DFT results

Bi2Ge3O9 in P63/m, #176, N_O center / the study of a defect (r2SCAN, along one configuration coordinate) / total Huang-Rhys (HR) factor of the defect centre 17.8 / room-temperature linewidth of the acceptor emission band 0.656 eV
CdIn4Sb4Se in R3m, #160, O_i center / r2SCAN+rVV10, against HSE06's band edges / energy of the defect's acceptor level (E_VBM = 0) 0.19 eV / trap depth of the deepest defect level, relative to the nearest band edge 0.12 eV
Ti2Ge in P-62m, #189 / r²SCAN / minimum site-exchange energy of two unlike atoms 3.89 eV
In4SnS4 in Pa-3, (111) surface / r²SCAN / VBM depth below vacuum 5.8 eV
LiMg2Zn in Fm-3m, #225 / r²SCAN / magnetic moment 0.0 μB/atom
Mg2AgAl in Cmcm, (311) surface / r²SCAN / surface energy 0.9 J/m^2
CuIr2O6 (10-10) in P321, #150 / the study of adsorption in BEEF-vdW (on RPBE's structures) / σ(E_ads) of OH from the BEEF-vdW ensemble 0.18 eV / σ(E_ads) of OOH from the BEEF-vdW ensemble 0.33 eV / BEEF-vdW error estimate for the adsorption energy of OH relative to that of OOH 0.17 eV
Y6Te2S3 in C2/m, #12 / r²SCAN / E_f -1.8 eV/atom
YZrGa3 in Cmcm, #63 / r²SCAN / mass per unit volume 6.44 g/cm³ / signed distance to the hull of all other phases (positive above) 200 meV per atom / cohesive energy per atom 4.22 eV/atom / DOS at E_F 0.54 per eV per atom
AuV2S4 in Cm, #8 / r2SCAN+rVV10 / maximum atomic magnetic moment μ_max 0.77 μB / magnetisation μ_0M 0.00 T / absolute spin polarisation at the Fermi level 0.00 % / E(lowest non-FM order) − E(FM) -23 meV per magnetic atom
Ca47TiSn16O16 in I4/mmm, #139 / r²SCAN / computed band gap 0.1 eV
Y5Si6 in Cmmm, #65 / r²SCAN / computed band gap 0.0 eV